First-principles data

Q: What does SevenNet-l3i5 (machine-learned potential) give for MoHf$_{2}$WS$_{5}$Se$_{3}$ [Pm] (remark: doubtful: it includes the strain energy of another functional's geometry)?
A: The energy of mixing from WMo3S5Se3 and WHf3S5Se3 in the Pm structure is 31.78 meV/atom.